Calculated properties

intermetallic YMgAg₄Al₂ (R3̄m, No. 166) by r²SCAN => shear modulus 29.5 GPa, Young's modulus 79.1 GPa, Poisson ratio 0.34, density 6.67 g/cm³, hydrostatic bulk modulus 79.9 GPa, universal anisotropy index 1.8
intermetallic Sr₂Pd₄Ga₃Al (P4̄m2, No. 115) by r²SCAN => shear modulus 20.5 GPa, Young's modulus 57.1 GPa, Poisson ratio 0.39, density 6.97 g/cm³, hydrostatic bulk modulus 86.9 GPa, universal anisotropy index 1.6
molybdenum dibromide dioxide (Cc, No. 9) by r²SCAN+rVV10 => shear modulus 15.3 GPa, Young's modulus 39.0 GPa, Poisson ratio 0.28, density 4.27 g/cm³, hydrostatic bulk modulus 24.3 GPa, universal anisotropy index 1.4
strontium tin oxide (Sr₄SnO₆) (R3̄c, No. 167) by r²SCAN => shear modulus 52.7 GPa, Young's modulus 134 GPa, Poisson ratio 0.27, density 5.51 g/cm³, hydrostatic bulk modulus 96.5 GPa, universal anisotropy index 0.35
C18H16CuNa2O16 (P-1) by r²SCAN+rVV10 => shear modulus 12.8 GPa, Young's modulus 33.6 GPa, Poisson ratio 0.31, density 2.03 g/cm³, hydrostatic bulk modulus 24.2 GPa, universal anisotropy index 5.1
intermetallic Ni₃Pt₂Cu₃ (Pmmm, No. 47) by r²SCAN => shear modulus 75.0 GPa, Young's modulus 200 GPa, Poisson ratio 0.34, density 12.9 g/cm³, hydrostatic bulk modulus 204 GPa, universal anisotropy index 1.1
C15 ZrNi₂ by r²SCAN => shear modulus 81.4 GPa, Young's modulus 212 GPa, Poisson ratio 0.30, density 8.39 g/cm³, hydrostatic bulk modulus 181 GPa, universal anisotropy index 0.02
Hf4 N1 Se5 (C2/m, No. 12) by r²SCAN => shear modulus 52.9 GPa, Young's modulus 127 GPa, Poisson ratio 0.20, density 9.06 g/cm³, hydrostatic bulk modulus 68.6 GPa, universal anisotropy index 0.22